Computed values

Calculations on intermetallic WRuIr$_{2}$ (I4/mmm) with MACE-MPA-0 (machine-learned potential) yield a ΔH$_{f}$ of -0.23 eV per atom.
Calculations on Cu3Au-type Pt$_{3}$Ni (+6.75% shear, axes [110] and [001]) with r2SCAN+SOC yield a DOS near E$_{F}$ (about ±0.2 eV) of 1.082 states/eV per atom, a maximum local spin moment of 0.985 μ_B and a highest atom-resolved orbital moment m$_{L}$ in absolute value of 0.053 μ_B.
With HSE06+D3(BJ), we obtain for TaWSe$_{3}$S (Pm) (biaxially strained by +1.5% in the (001) plane) a cell volume per atom of 19.4 Å3/atom.
Calculations on intermetallic ZnTiPt$_{6}$ (P4/mmm) with DFT-PBEsol yield a lowest ω$_{opt}$(Γ) (< 0 if imaginary) of 86.87 1/cm, a phonon contribution to the basal-plane electrical resistivity at 300 K of 17.62 μΩ cm, a ρ$_{c}$ (phonon-limited, 300 K) of 19.57 μΩ cm, a λ$_{ep}$ of 0.308 and an electron mean free path at 300 K of 6.619 nm.
With DFT-PBEsol, we obtain for intermetallic NiPtPd$_{8}$Bi$_{2}$ (C2/m) (pressurized to 3 GPa) a cell volume per atom of 15.5 Å3/atom.
With MACE-MPA-0 (machine-learned potential), we obtain for intermetallic HfCu$_{4}$Au (F$\bar{4}$3m) a Voigt–Reuss–Hill shear modulus of 64.60 GPa, a VRH Young's modulus of 169.7 GPa, a C$_{11}$ of 230.3 GPa, a C$_{12}$ of 112.6 GPa, a C$_{44}$ of 68.73 GPa and a ν$_{VRH}$ of 0.314.
With PET-MAD-S 1.6 (machine-learned potential), we obtain for Sr$_{2}$TeF$_{2}$ (I4/mmm) a cell volume per atom of 22.7 Å3/atom.
Calculations on intermetallic VAu$_{4}$ (C2/m) with PBEsol+DMFT yield a largest local d moment surviving at long times in the paramagnet of 2.781 μ_B and a max. d-shell μ$_{inst}$ of 3.099 μ_B.